DFT results

Formula & Symmetry & System & Theory & Geometric slab thickness excluding atomic radii [Å] & min. internuclear distance [Å] \\
\hline
ClH2NdO2(010) surface & P2_1/m & 5.7 Å thin film & PBEsol & 4.935 & 0.977 \\
RbKMgH4 & I4mm & (100) surface, 10.1 Å film & HSE06 & 8.291 & 1.944 \\